| Crystal | Space group | Functional | V/N [A^3/atom] |
|---|---|---|---|
| ordered Ge<sub>0.5</sub>Si<sub>2.5</sub>N<sub>4</sub> | F-43m | HSE06 hybrid DFT | 8.4 |
| La<sub>6</sub>As<sub>2</sub>PSb<sub>3</sub> | C2/m | r2SCAN meta-GGA | 32.1 |
| WTa<sub>2</sub>Ge<sub>6</sub> | C222 | DFT-LDA | 15.2 |
| Y<sub>2</sub>GaBP<sub>4</sub> | Pm | r2SCAN meta-GGA | 19.4 |